DFT results

Formula; Symmetry; Case; Theory; Remark; WF [eV]; lab value
Ag1 W6; -; (110) film, ≈8-Å-thick layer, film plane {521} in the underlying cubic frame, outermost W exchanged for Ta; vdW-DF2; -; 4.15; -
Ca1 Ga5 Sc4 (1 1 0) surface; P4/mmm; 4.8 Å slab; HSE06; -; 3.59; -
CaCl2-type PtO2 (1 1 0) surface; -; 12.7 Å slab; TASK; -; 6.87; -
ordered W0.2Mo0.8S0.8Se1.2; -; substitutional arsenic impurity at the sulfur site (As_S) (site 4 of 4) in a sheet, x_As = 25%; HSE06; doubtful: the k-mesh, or the interpolation on it, may be too coarse; 5.88; -
Hf1 Se6 Ti1 V1; -; neutral selenium vacancy (Vac_Se) (next to 1 Hf and 2 Ti) in a sheet, 27 atoms/cell; r²SCAN; -; 5.61; -
Al5 Ni4 Ta1 (1 1 0) surface; P4/mmm; 4.0 Å slab; PBEsol; -; 4.61; -
Co1 Rh1 (1 0 1) surface; I4_1/amd; 13.0 Å slab; r²SCAN; doubtful; 4.51; -
Al2 In1 Ni3 (1 1 0) surface; P4/mmm; 4.1 Å slab; HSE06; -; 4.60; -
Ta6Ru5Rh; C2/m; (100) surface, 6.2 Å film; PBEsol; -; 4.71; -
hcp Ba; P63/mmc; (10-10) surface, 15.0 Å film; PBEsol; -; 2.44; Ba (Im-3m): work function = 2.49 eV (polycrystal, averaged literature data)
Rh2Al3; P-3m1; (10-10) surface, 10.8 Å film; HISS; -; 4.44; -
C1 Ta2 (10-10) surface; P-31m; 7.8 Å slab; r²SCAN; -; 3.47; -
Cl6 Cs2 Cu1 Mn1 (1 0 0) surface; I4/mmm; 14.4 Å slab; r²SCAN; -; 5.82; -
Ag1 Sr8 (0 0 1) surface; I4/mmm; 6.6 Å slab; HISS; doubtful: the k-mesh, or the interpolation on it, may be too coarse; 2.59; -
Li1 Ni2 Si1 (1 1 0) surface; Fm-3m; 9.7 Å slab; PBEsol; -; 4.11; -
MnAgZn; P4/nmm; (110) surface, 7.9 Å film; r2SCAN+rVV10; -; 4.78; -
Co1 Ru2 Sc3 (0 1 0) surface; Cmmm; 19.9 Å slab; r²SCAN; -; 4.18; -
P4 Pd2 Sr1 (1 0 0) surface; I4/mmm; 10.3 Å slab; PBEsol; doubtful; 4.53; -
Al2 Sc1 (10-10) surface; P6_3/mmc; 9.2 Å slab; HISS; -; 3.62; -
Ir1 Nb3 Pt2 (1 0 1) surface; P4/mmm; 10.9 Å slab; PBEsol; -; 4.57; -
pilsenite (Bi4Te3); R-3m; (11-20) surface, 6.7 Å slab; PBEsol; -; 4.35; -
Au1 Ba1 Ge1 In2 (1 0 0) surface; I4mm; 4.7 Å slab; LDA; -; 3.88; -
Cu3 Pt1 (0001) surface; P6_3/mmc; 10.6 Å slab; BLYP; -; 4.84; -
Al2 Co1 Ir1; -; (110) film, thickness ~10 Å, Ge replacing the outermost Al atoms; vdW-DF2; -; 5.07; -
In2 Rh1 (1 1 1) surface; Fm-3m; 14.5 Å slab; LDA+SOC; -; 4.33; -
Al1 Co2 Si1 (1 1 0) surface; P4/mmm; 3.8 Å slab; PBEsol; -; 4.85; -
Mo2 Nb1 S2 Se4; Cm; sheet, 1L; rVV10; -; 5.61; -
Hf1 In4 Pd5 (1 1 0) surface; P4/mmm; 7.0 Å slab; r²SCAN; -; 4.41; -
C1 Mo2 Ta1; -; (11-20) film, thickness ≈ 8 Å, indices referred to the ordered cell, V substituted for the outermost Mo; HSE06; doubtful; 3.64; -
Al1 Fe2 Si1 (1 1 0) surface; P4/mmm; 3.9 Å slab; HSE06; -; 4.41; -
Ba1 In1 Pt1 Zn1 (11-20) surface; R3m; 6.7 Å slab; r2SCAN+SOC; -; 2.87; -
BaCoRhGe2; I-4m2; (100) surface, 8.1 Å film; LDA; -; 3.74; -